DFT results

Formula	Symmetry	Method	Remark	Formation energy per atom [eV per atom]	measured
TiMoSi₂	Pmm2	optB88-vdW	doubtful: it includes the strain energy of another functional's geometry	-0.30	-
HfZrCoP	P21/m	MACE-MPA-0 (machine-learned potential)	-	-0.94	-
ordered Hf₀.₂₅Zr₀.₂₅Ti₀.₅O₂	P4̄m2	SevenNet-0 (machine-learned potential)	-	-3.15	-
CrZrN₂	P4/mmm	GGA-PBE	-	-1.04	-
Bi5AsSe3Te3	P3m1	RPBE+D3	doubtful: it includes the strain energy of another functional's geometry	-0.19	-
pyrochlore Ho₂V₂O₇	-	PBE+U	-	-3.25	-
galena (PbS)	-	GGA-PBEsol	-	-0.56	formation enthalpy = -100.4 kJ/mol (298 K)
stishovite (SiO2)	P42/mnm	LDA	-	-3.16	formation enthalpy = -874.4 kJ/mol (stishovite, 298 K)